First-principles data

At the LDA level, Hg2Zn2Se3Te (Cm) (+2.4% biaxial strain in the (001) plane) shows a calculated energy gap of 0.00 eV.

At the HSE06 level, MgZrN2 (I41/amd) shows a calculated energy gap of 1.61 eV.

At the vdW-DF-cx level, trigonal Ca<sub>3</sub>Mg<sub>2</sub>Cu<sub>2</sub>As<sub>4</sub> (calcium magnesium copper arsenide) (P-3m1, #164) shows a directional harmonic mean hole mass ⟨1/m<sub>h</sub>*⟩⁻¹ of 0.119 mₑ.

At the r2SCAN+D3(BJ)-ATM+SOC level, RaAlInBr6 (R3) shows a conduction-band effective mass of 1.10 mₑ.

According to rev-vdW-DF2, trigonal Sn<sub>2</sub>CdSe<sub>2</sub>Te (P3m1, #156) has a density of states within about 0.2 eV of the Fermi energy of 0.043 states/eV per atom.

According to r2SCAN, Rb3RhH6 (Fm-3m) (-2.4% uniaxial strain along [110], other dimensions held) has an ε<sub>s</sub> of 7.1.

At the vdW-DF3-opt1 level, RhNiAl2 (P4/mmm) shows an in-plane ρλ product of 11.69 10⁻¹⁶ Ω m² and a product of resistivity and electron mean free path along the c direction of 10.06 10⁻¹⁶ Ω m².

According to r2SCAN, tetragonal Hf<sub>2</sub>CB (P4/nmm, #129) has a density of 11.95 g/cm^3, a nearest-neighbor distance averaged over all atoms of 2.301 Å, a unit-cell parameter a of 3.348 Å, a c of 9.421 Å and an average distance from the B site to its 6 nearest neighbors of 2.387 Å.

At the BLYP level, rhombohedral Mg<sub>2</sub>B (magnesium boride) (R-3m, #166) shows an E<sub>form</sub> of -0.08 eV atom⁻¹.

According to r2SCAN+SOC, HfCuAl (P4/nmm) has a volume of 16.5 Å³ per atom.

According to r2SCAN, triclinic HfSnSiGeO<sub>7</sub> (P1, #1) (-1.2% [001] uniaxial strain) has a unit-cell parameter a of 4.772 Å, a b-axis length of 5.593 Å, a c of 5.561 Å, a density of 5.908 g/cm^3, a nearest-neighbor distance averaged over all atoms of 1.765 Å and a minimum distance from O to its nearest neighbors of 1.629 Å.

According to PBEsol, Ga3VO7 (R3m) (+2% biaxial strain in the (11-20) plane) has a calculated energy gap of 3.31 eV.

According to r2SCAN, monoclinic Nb<sub>3</sub>TaP<sub>3</sub>N (Cm, #8) has an E<sub>form</sub> of -0.98 eV atom⁻¹.

According to HSE06, tetragonal V<sub>3</sub>Pd<sub>2</sub> intermetallic (I4/mmm, #139) has a B<sub>0</sub> of 194 GPa.

According to HSE06, Cs2Ca2PAs (P4mm) has a calculated energy gap of 2.33 eV.

At the LDA level, cubic HfRhPdSn intermetallic (F-43m, #216) (in the unit cell of HfRhNiSn) shows a density of states within about 0.2 eV of the Fermi energy of 0.553 states/eV per atom and an average band velocity magnitude at E<sub>F</sub> of 4.002 10⁵ m/s.